{"formula": "monoclinic CuAlSeTe", "sg": "Cc", "case": "S substitutional on Te (S_Te), 1 in every 10 substituted", "xc": "r2SCAN+D4+SOC", "computed largest E_g near the Fermi energy [eV]": 1.448, "computed occupied-unoccupied gap [eV]": 1.448}